Simulation summary

1. cubic ScTaMo4 (space group No. 216), hafnium replacing scandium, 1 out of 4: PBE substitution energy -0.39 eV
2. Mg3Zn2O5 (space group R-3m), F substituting for O (site 3 of 3), 1 in 20: PBEsol (remark: doubtful) substitution energy 1.18 eV